Computed values

Task: estimate the AM05 result for a neutral vacant C site (site 2 of 4) in tetragonal Hf$_7$TiC$_8$ [P4/mmm, #123] (32-atom simulation cell).
Answer: mean density of states in a window of roughly ±0.4 eV centred on E$_F$ 0.190 states/eV per atom